formula	space group	case	theory	remark	mean bond-length relaxation (d_relaxed − d_ideal)/d_ideal from the ideal cut [%]	maximum transverse internuclear separation d_max in the wire [angstrom]
IrAl	Pm-3m	free-standing [100] nanowire (d = 2.44 nm), 104 atoms per unit cell, composition Al52Ir52	r2SCAN meta-GGA	-	-0.3	23.8
tantalum carbide	Fm-3m	free-standing [100] nanowire (d = 0.44 nm), 6 atoms per unit cell, composition Ta3C3	r2SCAN meta-GGA	-	-3.6	3.3
osmium monosilicide	Pm-3m	free-standing [100] nanowire (d = 0.57 nm), 6 atoms per unit cell, composition Os3Si3	r2SCAN meta-GGA	magnetic here, unlike the bulk, perhaps spuriously	-3.3	4.3